Computed values

F migration toward the Al-terminated (100) face of RuAl from below, F_sub → F_ads between lowest-energy sites, starting depth ≤ 2.15 Å, weakest-bound of 7 adatoms per cell (9.8 nm⁻²), the rest coadsorbed; RPBE on rescaled rev-vdW-DF2 geometries (remark: not checked against measurements; the saddle leads to a state with another adatom moved; not the effective barrier, as the route passes a lower minimum that would trap the atom); transition-state energy relative to the initial state, excluding zero-point energy: 0.01 eV